Calculated properties

Formula  Space group  Functional  Remark  Result
Sc₂GaB₂  Pmm2, orthorhombic  r2SCAN  -  largest atom-resolved magnetic moment 0.38 μ_B; saturation magnetization 0.00 T; magnitude of the spin polarisation P at the Fermi energy 0.00 %; energy by which FM order is favored over the best competing order -5 meV per magnetic atom
Cr₃AlC₂  P6₃/mmc, hexagonal  r2SCAN  -  largest atom-resolved magnetic moment 1.80 μ_B; saturation magnetization 0.42 T; magnitude of the spin polarisation P at the Fermi energy 8 %; energy by which FM order is favored over the best competing order -30 meV per magnetic atom
Mn₂NiPtSi₂  Pmc2₁, orthorhombic  r2SCAN  -  largest atom-resolved magnetic moment 3.50 μ_B; saturation magnetization 0.94 T; magnitude of the spin polarisation P at the Fermi energy 45 %; energy by which FM order is favored over the best competing order 37 meV per magnetic atom
IrO₃  Cmcm, orthorhombic  r²SCAN+rVV10  the magnetic order is undecided  largest atom-resolved magnetic moment 0.32 μ_B; saturation magnetization 0.00 T; magnitude of the spin polarisation P at the Fermi energy 0.00 %; energy by which FM order is favored over the best competing order -1.9 meV per magnetic atom
FeGeS₂  P1̄, triclinic  r²SCAN+rVV10  -  largest atom-resolved magnetic moment 0.82 μ_B; saturation magnetization 0.01 T; magnitude of the spin polarisation P at the Fermi energy 25 %; energy by which FM order is favored over the best competing order -19 meV per magnetic atom
Ba₇Gd₆NiTe₁₂  R3̄, rhombohedral  r2SCAN  -  largest atom-resolved magnetic moment 7.07 μ_B; saturation magnetization 0.00 T
Cu₅O₄  Cmmm, orthorhombic  r²SCAN+U  -  largest atom-resolved magnetic moment 0.63 μ_B; saturation magnetization 0.00 T; energy by which FM order is favored over the best competing order -24 meV per magnetic atom
Mn₂BeAl  F4̄3m, cubic  OFR2  -  largest atom-resolved magnetic moment 1.11 μ_B; saturation magnetization 0.00 T; magnitude of the spin polarisation P at the Fermi energy 0.00 %; energy by which FM order is favored over the best competing order -33 meV per magnetic atom